{"compound": "GaAlSSe2", "space_group": "Cc", "method": "PBEsol", "bulk modulus [GPa]": 33}
{"compound": "tetragonal Ag9Cu", "space_group": "P4/m, No. 83", "method": "MACE-MPA-0 (machine-learned potential)", "bulk modulus [GPa]": 85}
{"compound": "PdCu2Sn2", "space_group": "P-6m2", "method": "PBEsol", "bulk modulus [GPa]": 111}
{"compound": "orthorhombic La4PtNi3", "space_group": "Pmm2, No. 25", "method": "r2SCAN", "bulk modulus [GPa]": 64}
{"compound": "orthorhombic BaSnBi2", "space_group": "Cmcm, No. 63", "method": "PBEsol", "bulk modulus [GPa]": 39}
{"compound": "CuHg2BS4", "space_group": "I-4", "method": "PET-OMAD-S (machine-learned potential)", "bulk modulus [GPa]": 81}
{"compound": "monoclinic ordered La2Ru2Al0.5Ga0.5", "space_group": "C2, No. 5", "method": "r2SCAN", "bulk modulus [GPa]": 84}
{"compound": "cubic TiAuCu2", "space_group": "Fm-3m, No. 225", "method": "vdW-DF-cx", "bulk modulus [GPa]": 171}
{"compound": "tetragonal Ca4Ir", "space_group": "I41/amd, No. 141", "method": "PET-MAD-S 1.6 (machine-learned potential)", "bulk modulus [GPa]": 30}
{"compound": "tetragonal Ru4FeGa5", "space_group": "P4/mmm, No. 123", "method": "MACE-MPA-0 (machine-learned potential)", "bulk modulus [GPa]": 155}
{"compound": "cubic Ca2MgMoO6", "space_group": "Fm-3m, No. 225", "method": "PET-MAD-S 1.6 (machine-learned potential)", "bulk modulus [GPa]": 144}
{"compound": "trigonal Ni2AuSn2", "space_group": "P3m1, No. 156", "method": "PBEsol", "bulk modulus [GPa]": 135}
{"compound": "Ca2MgO3", "space_group": "P-3m1", "method": "rigid-ion Morse (force field)", "bulk modulus [GPa]": 130}
{"compound": "trigonal TlMnSbI6", "space_group": "P312, No. 149", "method": "SevenNet-0 (machine-learned potential)", "bulk modulus [GPa]": 12}
{"compound": "monoclinic Fe2Pt2Cu5Ni", "space_group": "Pm, No. 6", "method": "MACE-MPA-0 (machine-learned potential)", "bulk modulus [GPa]": 155}
{"compound": "Hg2ZnSTe2", "space_group": "P3m1", "method": "PBEsol", "bulk modulus [GPa]": 49}
{"compound": "orthorhombic Cs4Cu3AgO4", "space_group": "Fmm2, No. 42", "method": "r2SCAN", "bulk modulus [GPa]": 27}
{"compound": "C", "space_group": "Fd-3m", "lab value": "bulk modulus = 442 GPa (diamond)", "method": "r2SCAN", "bulk modulus [GPa]": 451}
{"compound": "LaLu2AlO6", "space_group": "Pmn21", "method": "SevenNet-0 (machine-learned potential)", "bulk modulus [GPa]": 131}
{"compound": "NaLiMgCoF6", "space_group": "R3", "method": "r2SCAN", "bulk modulus [GPa]": 80}
{"compound": "tetragonal Ca3Mg4", "space_group": "I4/mmm, No. 139", "method": "PBEsol", "bulk modulus [GPa]": 27}
{"compound": "monoclinic Y6SiS5", "space_group": "C2/m, No. 12", "method": "HSE06", "bulk modulus [GPa]": 91}
{"compound": "triclinic ordered BeAl0.5Ga0.5SiN3", "space_group": "P1, No. 1", "method": "PBEsol", "bulk modulus [GPa]": 215}
{"compound": "tetragonal LaPt2ZnSi", "space_group": "P4/nmm, No. 129", "method": "PET-MAD-S 1.6 (machine-learned potential)", "bulk modulus [GPa]": 120}
{"compound": "monoclinic CuGe2As3", "space_group": "Cc, No. 9", "method": "PET-OMAD-S (machine-learned potential)", "bulk modulus [GPa]": 68}
{"compound": "Y2S2Te", "space_group": "Immm", "method": "PBEsol", "remark": "doubtful: it relaxed to a cell whose proportions differ from the given one's by over 8%", "bulk modulus [GPa]": 50}
{"compound": "In6NSbP2As2", "space_group": "Cm", "method": "PET-MAD-S 1.6 (machine-learned potential)", "bulk modulus [GPa]": 61}
{"compound": "Ba6Sr2Pd", "space_group": "Fm-3m", "method": "SevenNet-l3i5 (machine-learned potential)", "bulk modulus [GPa]": 27}
{"compound": "monoclinic ordered Ta0.5Nb0.5Cl3Br", "space_group": "C2, No. 5", "method": "HSE06+D3", "bulk modulus [GPa]": 13}
{"compound": "hexagonal FeZn2Al3Ga3", "space_group": "P-62m, No. 189", "method": "PET-OMat-S (machine-learned potential)", "bulk modulus [GPa]": 75}
{"compound": "cubic Ge5Sb3", "space_group": "Pm-3m, No. 221", "method": "r2SCAN", "bulk modulus [GPa]": 69}
{"compound": "cubic ScTiCo2", "space_group": "Fm-3m, No. 225", "method": "PBEsol", "bulk modulus [GPa]": 149}